{"compound": "hexagonal Pb₂Y", "space_group": "P6/mmm, No. 191", "method": "PBE", "mean Fermi velocity [10⁵ m/s]": 6.057}
{"compound": "hexagonal CrHfN₂", "space_group": "P6̄, No. 174", "method": "PET-OMat-S (machine-learned potential)", "remark": "not the ground state", "energy of formation [eV/atom]": -0.92}
{"compound": "monoclinic Si₄CSn₃", "space_group": "Pm, No. 6", "method": "PET-MAD-S 1.6 (machine-learned potential)", "volume [Å³/atom]": 21.9}
{"compound": "tetragonal BZrN₂Cl", "space_group": "I4̄m2, No. 119", "method": "HSEsol", "computed band gap [eV]": 3.77}
{"compound": "hexagonal AlN", "space_group": "P6₃/mmc, No. 194", "system": "NiAs-type before relaxation", "method": "PW91", "bulk modulus [GPa]": 242, "experiment": "AlN (P63mc): bulk modulus = 201 GPa"}
{"compound": "Tl2As2HfS6", "space_group": "P-3", "method": "PBE", "volume [Å³/atom]": 26.7}
{"compound": "rhombohedral TiHfCs₄Cl₁₂", "space_group": "R3̄m, No. 166", "system": "pressurized to 8 GPa", "method": "HSEsol", "computed smallest direct gap [eV]": 3.475}
{"compound": "monoclinic Mn₂STe", "space_group": "Pm, No. 6", "system": "uniaxially strained by +1.5% along [100]", "method": "HSE06", "computed band gap [eV]": 1.18}
{"compound": "WP", "space_group": "P63mc", "method": "WC", "remark": "doubtful: it includes the strain energy of another functional's geometry", "energy relative to the WC type structure [meV/atom]": 550.4}
{"compound": "α-Ga2O3", "space_group": "R-3c", "system": "at 6 GPa", "method": "PBEsol", "computed band gap [eV]": 3.02, "experiment": "Ga2O3 (α, corundum, R-3c) at ambient pressure: band gap = 5.1 eV"}
{"compound": "hexagonal Co₆MoTi", "space_group": "P6̄m2, No. 187", "system": "+2.4% (0001) biaxial strain", "method": "PBEsol", "density of states within about 0.2 eV of the Fermi level [states/eV per atom]": 1.022, "energy relative to the unstrained cell [meV/atom]": 20.92, "mean in-plane stress, positive in tension [GPa]": 11.81}
{"compound": "NiSb", "space_group": "F-43m", "method": "PW91", "energy of formation [eV/atom]": 0.16, "experiment": "NiSb (P63/mmc): formation enthalpy = -20 kcal/mol, or -0.434 eV/atom (298 K)"}
{"compound": "tetragonal Al₂NiTa", "space_group": "I4̄m2, No. 119", "system": "uniaxially strained by +3% along [110]", "method": "PBE", "computed band gap [eV]": 0.00}
{"compound": "monoclinic Ge₄SSeTe₂", "space_group": "Pm, No. 6", "system": "Pm ordered phase, 33% dissimilar pairs", "method": "rev-vdW-DF2", "lattice constant a [Å]": 4.468, "lattice constant b [Å]": 4.015, "lattice constant c [Å]": 11.28, "density [g/cm³]": 5.398, "mean distance to the nearest neighbour [Å]": 2.590}
{"compound": "monoclinic SnGe₅Se₂Te₄", "space_group": "Cm, No. 8", "system": "uniaxially strained by -1% along [001]", "method": "LDA", "computed band gap [eV]": 0.32}
{"compound": "AsFe2SbO6", "space_group": "R3m", "method": "PBE", "remark": "not the ground state", "largest spin moment on one atom [μB]": 4.004}